According to DFT-PBEsol, tetragonal Ba2ZrSnO6 (barium zirconium tin oxide) (P4/mmm) has a lowest zone-center optical phonon frequency (negative if imaginary) of 87.24 cm⁻¹. At the DFT-PBEsol level, orthorhombic AlGaNP (Pmc21) shows a lowest zone-center optical phonon frequency (negative if imaginary) of 102.0 cm⁻¹. At the PET-OMat-S (machine-learned potential) level, trigonal Zn2Hg2S3Te (P3m1) shows a lowest zone-center optical phonon frequency (negative if imaginary) of 13.56 cm⁻¹. According to MACE-MPA-0 (machine-learned potential), hexagonal LaGa2 intermetallic (P6/mmm) has a lowest zone-center optical phonon frequency (negative if imaginary) of 40.80 cm⁻¹. According to SevenNet-l3i5 (machine-learned potential), orthorhombic Ca2SnTiO6 (calcium tin titanium oxide) (Amm2) has a lowest zone-center optical phonon frequency (negative if imaginary) of -36.83 cm⁻¹. According to DFT-PBE, gamma-TiAl (P4/mmm) (at 6 GPa) has a lowest zone-center optical phonon frequency (negative if imaginary) of 281.9 cm⁻¹. According to DFT-PBEsol, rhombohedral AlGaAsSb (R3m) (shear strain of +3% between the [1-100] and [11-20] directions) has a lowest zone-center optical phonon frequency (negative if imaginary) of 51.37 cm⁻¹. According to PW91, cubic MoRu2Al intermetallic (Fm-3m) has a lowest zone-center optical phonon frequency (negative if imaginary) of 148.4 cm⁻¹.